First-principles data

Formula & System & Functional & Remark & Energy required to break the bond at T = 0 K [eV] \\
\hline
gas-phase CH2FCF2 fragmentation yielding CF2 and CH2F & parent molecule: 1,1,2-trifluoroethyl radical & B2GP-PLYP-D3(BJ)//ωB97X-D3(BJ) & not checked against measurements & 2.44 \\